DFT results

formula & symmetry & system & functional & remark & log₁₀ solubility of Cl (Cl/host atomic ratio) at 100 °C & log₁₀ solubility of Cl (Cl/host atomic ratio) at 400 °C & log₁₀ solubility of Cl (Cl/host atomic ratio) at 800 °C \\
\hline
TiB$_2$ (titanium diboride) & P6/mmm & interstitial chlorine atom, in equilibrium with HCl and H$_2$ at 1 bar each, compound phases excluded & r²SCAN+rVV10 on rescaled r²SCAN geometries & not checked against measurements & -179.6 & -102.1 & -66.1 \\
ZrSi$_2$ (zirconium disilicide) & Cmcm & interstitial chlorine atom, Cl kicks out one Si and occupies its site, Cl$_2$ partial pressure of 1 bar, neglecting compound formation & RPBE on rescaled r²SCAN geometries & not checked against measurements & -60.1 & -35.2 & -23.6 \\